DFT results

compound, symmetry, system, method, threshold energy for strong absorption (10 per micrometer) [eV], optical reflectance for 589 nm light [%], refractive index n (λ = 589 nm), k (589 nm), refractive index n (λ = 193 nm), k (193 nm)
monoclinic Ca2ZnCdP2, P2/m, "superlattice, 2/2 stacking", hybrid DFT (HSE06), 2.421, 33.21, 3.716, 0.121, 1.127, 1.958
PbSe2, Pnnm, -, DFT-LDA, 0.725, 35.73, 3.271, 1.455, 0.953, 1.798
monoclinic Cs2LaScCd2S6, C2/m, "superlattice, 1/1 stacking", DFT (r2SCAN), 3.174, 17.44, 2.434, 0.000, 2.120, 1.340
orthorhombic SnGeO4, Cmmm, -, DFT (r2SCAN), 4.282, 12.00, 2.060, 0.001, 2.269, 0.409
trigonal NaLiSc2S4, P3m1, "superlattice, 1/1 stacking", vdW-DF2, 2.397, 27.89, 3.238, 0.010, 1.297, 1.099
PbSeS, P21212, 2 + 2 superlattice, rSCAN, 1.415, 29.86, 3.224, 0.738, 1.468, 1.799
Ba2CPNIBr, Pm, 2 + 2 superlattice, DFT (r2SCAN), 3.180, 13.91, 2.189, 0.000, 2.063, 0.947
Mg4ZnHgAs4, P3m1, 2 + 2 superlattice, hybrid DFT (HSE06), 2.008, 39.21, 4.238, 0.671, 1.310, 2.615
trigonal SrPbH2O2ClBr, P3m1, "superlattice, 1/1 stacking", SCAN, 4.407, 10.83, 1.981, 0.000, 2.012, 0.983
trigonal Mg2ZnAs2, P3m1, -, hybrid DFT (HSE06), 2.515, 33.53, 3.745, 0.141, 1.386, 2.723
monoclinic Ba2CPNBr2, Cm, -, evGW0@r²SCAN, 4.982, 9.507, 1.892, 0.000, 1.621, 0.749
tetragonal CuScS2, I-42d, -, DFT (r2SCAN), 2.123, 34.32, 3.779, 0.421, 1.985, 1.389